First-principles data

antimony tritelluride, antimony recoil atom, tetradymite-type (R-3m), 6-fold Te coordination of the PKA, 140 atoms, 0 K, r2SCAN+rVV10 lattice constants, PKA direction [-0.49 -0.51 1 -0.26] in four-index hexagonal notation, 24° from the nearest PKA→neighbour bond vector, passing 1.3 Å from the Te atom 2.9 Å along its path, one run with E_PKA = 13.1 eV / r2SCAN molecular dynamics / E_kin of the PKA at 861.74 fs 0.03 eV / E_kin of the PKA at 1289.24 fs 0.04 eV